First-principles data

formula	space group	case	method	remark	result
Mg3ZnSe4	Cm, No. 8	-	LDA	-	cell volume per atom 24.8 Å³/atom
SnGe2S6	C2/c	-	evGW0@r²SCAN	-	theoretical energy band gap 3.46 eV
Sr4Mn4Sn3Ge	I4mm	-	HSE06	not the ground state; doubtful	E_form -0.49 eV atom⁻¹
RuGe2	C2/m	+0.5% uniaxial strain along [100]	BLYP	-	cell volume per atom 17.2 Å³/atom
Sr2ScNbO6	C2/m, No. 12	+2.4% shear, axes [001] and [010]	MACE-MPA-0 (machine-learned potential)	-	E_strain 1.372 meV atom⁻¹; shearing stress 1.367 GPa
MgHgBeS3	Imm2, No. 44	-	HSE06	without LO-TO splitting	ω_max(Γ) 538 1/cm
KGaPo2	I4/mcm, No. 140	-	HSE06	-	lattice constant a 8.857 Å; cell parameter along the c axis 7.187 Å; density ρ 6.206 g cm⁻³; average nearest-neighbour interatomic distance 2.964 Å
MnNi5	P-6m2, No. 187	-	r2SCAN	-	theoretical energy band gap 0.00 eV
Ba2ZnH6	P-3m1, No. 164	ε_biax = +2.4% in the (0001) plane	PBEsol	-	cell volume per atom 13.2 Å³/atom
LuAg2GaS4	I-4, No. 82	-	PET-OMat-S (machine-learned potential)	-	lowest Γ-point phonon frequency excluding acoustic modes (imaginary reported as negative) 29.34 1/cm
HfNb2TaC4	P2/m, No. 10	-	LDA	-	E_form -0.77 eV atom⁻¹
Zn2Sn2As3Sb	C2, No. 5	-	PET-MAD-S 1.6 (machine-learned potential)	-	lowest Γ-point phonon frequency excluding acoustic modes (imaginary reported as negative) 66.01 1/cm
BaPb3Te4	Cmmm, No. 65	-	PBEsol	-	lowest Γ-point phonon frequency excluding acoustic modes (imaginary reported as negative) 14.77 1/cm
V4GaAlN2	P-6m2, No. 187	-	PET-MAD-S 1.6 (machine-learned potential)	-	incompressibility 197 GPa
CuIrS2	P2_1/m, No. 11	-	PET-OMat-S (machine-learned potential)	-	Hill-averaged shear modulus GH 32.03 GPa; aggregate Young's modulus Y (VRH) 86.51 GPa; Poisson's ratio (Hill) 0.350; polycrystalline longitudinal elastic wave velocity vl 4.424 km/s; transverse elastic wave velocity in the polycrystal 2.123 km/s; θD from elastic constants 267.8 K
CaIrPtO6	P312	-	SCAN+rVV10	-	cell volume per atom 12.8 Å³/atom
Hf2PdN	P6_3/mmc, No. 194	-	r2SCAN	-	cell volume per atom 15.2 Å³/atom
WRuAg2	Cmcm	-	BLYP	doubtful: it includes the strain energy of another functional's geometry	E_form 0.56 eV atom⁻¹
MgCd2Be2Te5	I-4m2	-	mBEEF	-	cell volume per atom 29.4 Å³/atom
Ti3MoCN3	Pmm2, No. 25	-	SevenNet-l3i5 (machine-learned potential)	without LO-TO splitting	ω_max(Γ) 655 1/cm
Ti2CuAl3	Cmmm, No. 65	-	vdW-DF3-opt1	-	theoretical energy band gap 0.00 eV
K2TeS2	Cmc21	-	PBEsol	-	me* 0.46 m_0
CaCu2Sn	P4/mmm, No. 123	-	r2SCAN	-	resistivity–mean free path product in the basal plane 13.33 10⁻¹⁶ Ω m²; c-axis resistivity–mean free path product 5.905 10⁻¹⁶ Ω m²
Cu2SbTe	Amm2, No. 38	-	MACE-MPA-0 (machine-learned potential)	-	cell volume per atom 21.7 Å³/atom
Al5N4Sb	R3m, No. 160	-	HSE06	doubtful: it includes the strain energy of another functional's geometry	E_form -1.11 eV atom⁻¹
Cu3Au-type TaIr3	-	-	LDA (VWN)	-	density of states within about 0.2 eV of the Fermi energy 0.382 states/eV per atom; ⟨vF⟩ 5.970 10⁵ m/s
CsSrGaCl6	P312, No. 149	-	MS-B86bl	-	E_form -1.73 eV atom⁻¹
InGeGaTe3	I4mm	+1% biaxial strain in the (100) plane	r²SCAN+SOC	-	cell volume per atom 28.6 Å³/atom
CdCuOS	P4/nmm, No. 129	-	PBEsol	-	cell volume per atom 15.8 Å³/atom
YLuAl6	P-6m2, No. 187	-	PBEsol	-	E_form -0.43 eV atom⁻¹
KY2NbO6	C2/m, No. 12	using the KLa2NbO6 cell parameters	HSE06	-	lowest Γ-point phonon frequency excluding acoustic modes (imaginary reported as negative) -60.66 1/cm
Mg4ZnTe5	R3m, No. 160	-	PBEsol	-	cell volume per atom 32.2 Å³/atom